Simulation summary

Task: estimate the r2SCAN result for a Zn atom (bonded to 4 O; 3.80 Å from the defect) at interstitial H (charge -1; as H on metal; nearest metals In at 1.8 Å, Zn at 2.1 Å, In at 2.8 Å, Ga at 3.1 Å and Zn at 3.3 Å) in melt-quenched amorphous InGaZnO$_4$ (quench rate 270 K/ps) (remark: such values missed their lab check; a learned potential made the glass; usually not the lowest form at this charge; includes a lasting rearrangement of the glass).
Answer: ⁶⁷Zn NMR quadrupolar coupling parameter C_Q -26.9 MHz and asymmetry parameter of the nuclear quadrupole interaction 0.62